Computed values

With r2SCAN, we obtain for YAu2AgGa2 [P-3m1, trigonal] a formation energy of -0.54 eV per atom. Calculations on Ag2Sc4BiAsSe4 [C222, orthorhombic] with r2SCAN+rVV10+SOC yield a formation energy of -0.97 eV per atom. Calculations on K2NaVO8 [I-42m] with LDA+U yield a hole mass (harmonic mean over directions) of 2.790 m_e. With r2SCAN, we obtain for ordered Mg0.5Zn0.5O [Pmn21, orthorhombic] a lattice constant a of 3.263 Å, a lattice constant b of 5.474 Å, a lattice constant c of 5.519 Å, a density of 4.099 g/cm³ and a mean distance to the nearest neighbour of 1.944 Å. With PBEsol, we obtain for Na2LaTlI6 [R3] (at 2 GPa) a lowest optical phonon at the zone centre (negative if imaginary) of 21.36 cm⁻¹, a mean electronic relative permittivity of 4.684, a long-wavelength refractive index (mean over directions) of 2.164 and a birefringence (extraordinary less ordinary index) of -0.005. Calculations on WRe2O8 [P-3m1, trigonal] with r2SCAN+rVV10 (remark: doubtful) yield a mean distance from the Re site to its 4 nearest neighbours of 1.776 Å. With MS1, we obtain for Sr2RuAlO6 [Fm-3m, cubic] (remark: not the ground state) a formation energy of -2.46 eV per atom. Calculations on SnS2 [Pnnm] with HSE06 yield a volume of 26.6 Å³ per atom.